PBEsol on rescaled r2SCAN geometries predicts that the I–vacancy complex in palladium in Fm3̄m, No. 225 (I at a site neighboring 12 Pd) (remark: not checked against measurements; run without spin, though r2SCAN would give the crystal moments; the small cell strains the interstitial, raising its energy) has an Eb of interstitial I to the vacancy (no ZPE, Eb > 0 for attraction) of 5.74 eV and an energy released when the vacancy captures an interstitial I atom (positive if exothermic, with r²SCAN zero-point correction) of 5.76 eV.
DFT-r2SCAN gives the bound I–vacancy pair, with the vacancy on the Al site, in trinickel aluminide in Pm3̄m, No. 221 (I at a site neighboring 12 Ni) (remark: not checked against measurements; run without spin, though r2SCAN would give the crystal moments; the lowest interstitial has a host atom off its site, which may take a high barrier to reach; in the undisturbed crystal it would dissolve less, bind to vacancies much more strongly and perhaps move faster; the small cell strains the interstitial, raising its energy) an Eb of interstitial I to the vacancy (no ZPE, Eb > 0 for attraction) of 6.50 eV and an interstitial I–vacancy binding energy including zero-point energy (positive = attractive) of 6.50 eV.
PBEsol on rescaled r2SCAN geometries gives I trapped at a vacancy of Al in Ni2Al3 in P-3m1 (the lowest of the inequivalent Al sites, I next to 5 Ni and 6 Al) (remark: not checked against measurements; the lowest interstitial has a host atom off its site, which may take a high barrier to reach; in the undisturbed crystal it would dissolve less, bind to vacancies much more strongly and perhaps move faster; includes the vacancy's move to another kind of site) an Eb of interstitial I to the vacancy (no ZPE, Eb > 0 for attraction) of 4.11 eV and an energy released when the vacancy captures an interstitial I atom (positive if exothermic, with r²SCAN zero-point correction) of 4.11 eV.
RPBE on rescaled r2SCAN geometries predicts that the bound I–vacancy pair, with the vacancy on the Si site, in trinickel silicide in Pm3̄m, No. 221 (I at a site neighboring 12 Ni) (remark: not checked against measurements; the lowest interstitial has a host atom off its site, which may take a high barrier to reach; the whole cell distorts with the interstitial, so it may depend much on the cell's size; the small cell strains the interstitial, raising its energy) has an Eb of interstitial I to the vacancy (no ZPE, Eb > 0 for attraction) of 6.01 eV and an energy released when the vacancy captures an interstitial I atom (positive if exothermic, with r²SCAN zero-point correction) of 6.01 eV.